orthorhombic cobalt(II) arsenate [Amm2] by r2SCAN+U -> net spin moment 0.00 Bohr magnetons per atom
hexagonal ZnNaP [P6$_{3}$/mmc] by r²SCAN -> net spin moment 0.00 Bohr magnetons per atom
tetragonal Au$_{2}$CdSiTe$_{4}$ [I$\bar{4}$2m] by r2SCAN+rVV10 -> net spin moment 0.00 Bohr magnetons per atom
SrSn4 [R-3m] by r2SCAN+rVV10 -> net spin moment 0.00 Bohr magnetons per atom
tetragonal BiY$_{3}$Li$_{4}$F$_{16}$ [P$\bar{4}$] by r²SCAN -> net spin moment 0.00 Bohr magnetons per atom
tetragonal RuK$_{4}$O$_{4}$ [I4/m] by r²SCAN -> net spin moment 0.44 Bohr magnetons per atom
cubic Ni$_{6}$MnGe [Fm$\bar{3}$m] by r²SCAN -> net spin moment 0.80 Bohr magnetons per atom
monoclinic ReNaSiO$_{6}$ [P2$_{1}$/c] by r²SCAN -> net spin moment 0.00 Bohr magnetons per atom
Ca2NiMoO6 [R3] by r2SCAN+U (remark: the magnetic order is undecided) -> net spin moment 0.20 Bohr magnetons per atom
orthorhombic V$_{2}$CaSrO$_{6}$ [Pmc2$_{1}$] by r²SCAN (remark: the magnetic order is undecided) -> net spin moment 0.20 Bohr magnetons per atom
tetragonal Lu$_{4}$O$_{5}$ [I4cm] by r²SCAN (remark: the magnetic order is undecided) -> net spin moment 0.11 Bohr magnetons per atom
Li5GaS4 [P21/m] by r2SCANh -> net spin moment 0.00 Bohr magnetons per atom
trigonal MnNiTe$_{3}$ [P$\bar{3}$] by r2SCAN+rVV10 -> net spin moment 0.00 Bohr magnetons per atom
monoclinic WVScO$_{7}$ [Cm] by r2SCAN+rVV10 -> net spin moment 0.00 Bohr magnetons per atom
tetragonal MnCr$_{2}$Ge [P4/nmm] by r²SCAN -> net spin moment 0.38 Bohr magnetons per atom
Zn2Fe7O12 [C2/m] by r2SCAN+U -> net spin moment 0.19 Bohr magnetons per atom